First-principles data

Compound; Case; Functional; Remark; Film-center-to-bulk ratio of out-of-plane polarization [%]
Pt(111)/Pca2_1-Hf0.5Zr0.5O2(111)/Pt(111) junction in short circuit; 6 cation planes thick, ordered alloy, fcc Pt strained to fit the film, abrupt single-domain model, polarization counted from cubic fluorite, with La in place of all the outermost cations and 1/2 O removed for each outermost cation at its top interface, polarized toward the top interface; r2SCAN+rVV10; "not checked against measurements; an electrode reconstructed"; 119